Calculations on interstitial C in amorphous TeO2 (mean over sites, Fermi level at the valence band's top, against graphite) with DFT (r2SCAN) (remark: the same calculation in HSE06 failed its lab check; a learned potential made the glass) yield a defect formation energy E_f in the +4 charge state of -5.22 eV, a defect formation energy E_f in the +3 charge state of -3.44 eV, a defect formation energy E_f in the +2 charge state of -2.50 eV and a defect formation energy E_f in the 0 charge state of 1.00 eV. With DFT (r2SCAN), we obtain for a chromium dopant on an aluminum site in a-Zr₀.₁₈₁₈Al₀.₁₈₁₈O₀.₆₃₆₄ (average over sites, Fermi level at the valence band maximum, μ_Cr from bcc Cr and μ_Al from fcc Al) (remark: the same calculation in HSE06 failed its lab check; a learned potential made the glass) a defect formation energy E_f in the +3 charge state of 1.10 eV, a defect formation energy E_f in the +2 charge state of 1.10 eV, a defect formation energy E_f in the +1 charge state of 1.47 eV, a defect formation energy E_f in the 0 charge state of 2.64 eV and a defect formation energy E_f in the -1 charge state of 5.80 eV. Calculations on Cl on N's site in amorphous Si4O5N2 (mean over sites, Fermi level at the valence band's top, against Cl2 molecules and N2 molecules) with hybrid DFT (HSE06) (remark: this method failed its lab check in oxides; a learned potential made the glass; HSE06 spreads holes too much in silica; a lower structure may be missing; the carrier often lies away from the defect) yield a defect formation energy E_f in the +1 charge state of 1.36 eV and a defect formation energy E_f in the 0 charge state of 2.51 eV. With DFT (r2SCAN), we obtain for a ruthenium dopant on a silicon site in a-N₀.₅₇₁₄Si₀.₄₂₈₆ (site-averaged, EF at VBM, referenced to hcp Ru and elemental Si) (remark: the same calculation in HSE06 failed its lab check in oxides; a learned potential made the glass) a defect formation energy E_f in the +2 charge state of 5.19 eV, a defect formation energy E_f in the +1 charge state of 4.79 eV, a defect formation energy E_f in the 0 charge state of 5.04 eV, a defect formation energy E_f in the -1 charge state of 6.46 eV and a defect formation energy E_f in the -2 charge state of 8.66 eV.